Computed values

CoIrRu [#44], -0.8% uniaxial strain along [001]; PBE; magnetic moment per atom: 0.3 Bohr magnetons per atom
Heusler SnNi$_{2}$Li, on the lattice of MnNi2Sn; PBE; magnetic moment per atom: 0.0 Bohr magnetons per atom
bcc Fe [#229], started as Fmmm; revPBE; magnetic moment per atom: 2.2 Bohr magnetons per atom [observed: saturation moment per atom 2.216 μB (α, bcc)]
Co$_{2}$Rh [#164]; PBE; magnetic moment per atom: 1.4 Bohr magnetons per atom
ilmenite-type SnMnO$_{3}$ [#148], at 9 GPa; PBE0; magnetic moment per atom: 0.0 Bohr magnetons per atom
Fe$_{2}$Mn$_{2}$N [#65]; PBE; magnetic moment per atom: 1.8 Bohr magnetons per atom
L12 Fe3Pt [Pm-3m]; LDA; magnetic moment per atom: 0.0 Bohr magnetons per atom [observed: saturation moment per atom 2.2 μB (Cu3Au (L1_2) type, ordered, extrapolated to 0 K, magnetization)]
NiPS$_{3}$ [#12], +3% biaxial strain in the (001) plane; PBEsol+U; magnetic moment per atom: 0.0 Bohr magnetons per atom
BaFe4Sn2 [I4/mcm]; PBE; magnetic moment per atom: 1.4 Bohr magnetons per atom
4H-MnBaO$_{3}$, -1.5% biaxial strain in the (11-20) plane; PBEsol (remark: not the ground state); magnetic moment per atom: 0.6 Bohr magnetons per atom
Co$_{6}$FeMn [#123], +1.6% biaxial strain in the (110) plane, other dimensions held; PBEsol (remark: doubtful); magnetic moment per atom: 0.9 Bohr magnetons per atom
FeMnSc$_{2}$O$_{6}$ [#146]; RPBE; magnetic moment per atom: 0.1 Bohr magnetons per atom